Calculated properties

## cubic Y$_2$O$_3$ (Ia$\bar{3}$), vacancy-F pair ($\mathrm{V_{Y}}$–$\mathrm{F_{O}}$)
r2SCAN meta-GGA results
remark: the host may rearrange around F_O–v_Y(+1)
transition level above valence band (+1/-2): 0.79 eV

## CsTa3O6(SeO3)2 (P-3m1), missing O atom (VO), 6i Wyckoff site with reduced coordinates (0.49, 0.51, 0.82)
HSE06 hybrid DFT results
remark: further charges may be stable
transition level above valence band (+2/0): 2.62 eV
transition level below conduction band (+2/0): 1.53 eV

## Mg$_4$TeSe$_2$S (P$\bar{4}$m2), Ni substitutional on Mg ($\mathrm{Ni_{Mg}}$), 2g (0, 0.5, 0.15)
r2SCAN+rVV10 with HSE06 band edges results
transition level above valence band (+1/0): 0.21 eV
transition level below conduction band (+1/0): 2.65 eV
transition level above valence band (0/-1): 2.06 eV
transition level below conduction band (0/-1): 0.81 eV

## chalcopyrite MgGeAs$_2$, Ge-on-As antisite ($\mathrm{Ge_{As}}$)
HSE06 hybrid DFT results
transition level above valence band (+1/0): 0.03 eV
transition level below conduction band (+1/0): 1.50 eV
transition level above valence band (0/-1): 0.69 eV
transition level below conduction band (0/-1): 0.83 eV